Q: What does r2SCAN+D3(BJ) give for ScBi₃Se₃Te₃ in R3m?
A: The minimum optical phonon frequency ω_min at the Γ point (imaginary modes negative) is 15.59 1/cm.

Task: estimate the r2SCAN result for Li₂KCsO₂ in Cm (lattice parameters set to CsKIn₂O₂ values).
Answer: minimum optical phonon frequency ω_min at the Γ point (imaginary modes negative) 51.28 1/cm